Calculated properties

Ru growth on Ru(0001) by thermal ALD with (trimethylenemethane)Ru(CO)3, O2 and H2 pulsed in that order, doses: 10 Pa for 2 s then 100 Pa for 10 s then 100 Pa for 10 s, with 5 s purges, tmm: trimethylenemethane
functional: a mean-field microkinetic model on optB88-vdW//rev-vdW-DF2 (worse than guessing on published processes)
remark: this model missed its lab check; the model has no sink for the precursor's carbon, so any that stays limits growth; unlimited, CVD-like growth from an endless supply of gas, with solid C favoured; the precursor alone deposits more if its residues can form a compound
net Ru growth per cycle (400 °C): 4.0 atoms/nm²

thermal ALD of RuSi on Ru/Si-terminated CsCl-type RuSi(110) from RuCp2, then SiH3CH3, doses: 10 Pa for 2 s then 100 Pa for 10 s, with 5 s purges
functional: a mean-field microkinetic model on optB88-vdW//rev-vdW-DF2 (worse than guessing on published processes)
remark: this model missed its lab check; growth from the precursor alone may be false; the model has no sink for the precursor's carbon, so any that stays limits growth; no growth of RuSi, with solid C favoured; that may be false, as this functional puts deposition too far uphill; not yet steady
net Ru growth per cycle (100 °C): 0.00 atoms/nm²
net Si growth per cycle (100 °C): 0.012 atoms/nm²